Simulation summary

[r2SCAN] Ta4ZnB (space group P4/mcc): ρλ along the worst axis = 25.0 ×10⁻¹⁶ Ω m²
[r2SCAN] BaMg4Zn (space group No. 51): ρλ along the worst axis = 45.7 ×10⁻¹⁶ Ω m²